Computed values

Within DFT (r2SCAN), a (010)-oriented AlGaCu₂Te₄ surface (Pmn2₁) is found to have a surface energy of 0.2 J/m2.
CuY₆Cs₅Se₆S₆ (P321) was studied in r2SCAN+rVV10, where its density equals 4.43 g/cm³, its energy above competing phases equals 35 meV/atom and its cohesive energy equals 4.86 eV/atom.
FeRh6B3 (Cm) was studied in DFT (r2SCAN), where its formation energy equals -0.3 eV/atom.
Within hybrid DFT (HSE06), GaInCs₂F₆ (R3) is found to have a calculated least direct gap of 5.42 eV and a calculated band gap with spin-orbit coupling of 5.18 eV.
Within DFT (r2SCAN), SrTi8NbGa26AlO5 (I4mm) is found to have a net magnetic moment of 0.0 μB/atom.
CsTi2TaS6 (P-62m) was studied in DFT (r2SCAN), where its net magnetic moment equals 0.0 μB/atom.
HgLi₂Cl₄ (Imma) was studied in r2SCAN+rVV10, where its formation energy equals -1.6 eV/atom.
A neutral oxygen vacancy in MoBa₂O₅ (Pna2₁) (O-rich) was studied in DFT (r2SCAN), where its formation energy equals 4.2 eV.
CdMgP₂S₆ (C2) was studied in r2SCAN+rVV10, where its formation energy equals -0.7 eV/atom.
PtSeCl (P2/c) (treated as non-magnetic) was studied in rev-vdW-DF2, where its formation energy equals -0.5 eV/atom.
Within r2SCAN+rVV10, Sc₂₄K₁₃S₄₀ (Cm) is found to have an elongation of the equilibrium shape of 1.04, a flatness of the equilibrium shape of 1, a share of the equilibrium shape on its main form of face of 42 %, a mean surface energy of the equilibrium shape of 0.60 J/m², a formation energy of a 5 nm particle of -1.976 eV per atom and a sphericity of the equilibrium shape of 0.85.
Within DFT (r2SCAN), Ir₂Rh (P6₃/mmc) is found to have a volume of 14 Å³/atom.
The (110) surface of Rh2Cu2Zn2Ge (I4/mmm) was studied in DFT (r2SCAN) (remark: on (110), with the saddle 0.46 eV below the gas), where its barrier to splitting gaseous H2 in r2SCAN equals 0 eV.
Within DFT (r2SCAN), Zr₄Y₂C₃N₃ (P2₁/m) is found to have a formation energy of -1.5 eV/atom.
Zn₂BiLi₃O₆ (P3₁12) was studied in r2SCAN+rVV10, where its formation energy equals -1.7 eV/atom.
Within DFT (r2SCAN), BaThSc2Ge2N (P4/nmm) is found to have a shear modulus of 45 GPa and a Young's modulus of 107 GPa.
Within DFT (r2SCAN), a dilute Cu impurity in Ti₂BC (Cmcm) is found to have a heat of solution of Cu of 1.69 eV, a heat of solution of Cu at saturation of 1.79 eV, a change of volume by one atom of Cu of 7.8 Å³ and an excess of the heat at saturation over that from the element of 0.10 eV.
Within DFT (r2SCAN), Ni₄YCa (R3̄m) is found to have a shear modulus of 41 GPa and a Young's modulus of 109 GPa.
Pt₂Ge₅ (C2/c) was studied in DFT (r2SCAN), where its bulk modulus equals 123 GPa.
Within DFT (r2SCAN), La2RuSi3 (P6/mmm) is found to have a net magnetic moment of 0.0 μB/atom.
Within DFT (r2SCAN), Mo₁₃C₁₀ (Pmm2) (treated as non-magnetic) is found to have a calculated band gap of 0.0 eV.
The (111) surface of Pt2Ga (Fm-3m) was studied in DFT (r2SCAN), where its surface energy equals 1.6 J/m2.
Hg₂₃Mg₇LiBS₃₂ (Cm) was studied in HSEsol, where its net magnetic moment equals 0.0 μB/atom.
Within DFT (r2SCAN), cubic antiperovskite InNi₃C is found to have a density of 8.90 g/cm³, an energy above competing phases of 48 meV/atom, a cohesive energy of 4.84 eV/atom and a states at Fermi level of 0.42 per eV per atom.
Within r2SCAN+rVV10, ordered ZnTe₀.₈S₀.₂ (Imm2) is found to have a formation energy of -0.6 eV/atom.
LiCuSi2B12 (Pc) was studied in hybrid DFT (HSE06), where its calculated least direct gap equals 2.69 eV.
Rh4Hf3Te4 (P-43m) was studied in DFT (r2SCAN), where its calculated band gap equals 0.9 eV.
Within hybrid DFT (HSE06), inverse spinel Mg2TiO4 (Imma) is found to have a least vertical distance from the electrons' band to the next, near its edge, in HSE06, up to 5 eV of 0.62 eV.
In₂Zr₆Mg₂Na₂N₃ (P3̄m1) was studied in DFT (r2SCAN), where its formation energy equals -0.9 eV/atom.
CuHf3V8O24 (P-1) was studied in hybrid DFT (HSE06), where its net magnetic moment equals 0.1 μB/atom.
Within hybrid DFT (HSE06), ordered BaSe₀.₅S₀.₅ (R3̄m) is found to have a net magnetic moment of 0.0 μB/atom.
Pt₂Ba₆Se (C2/m) was studied in r2SCAN+rVV10, where its exfoliation energy equals 35.5 meV/Å² and its exfoliation energy without the dispersion term equals 28.6 meV/Å².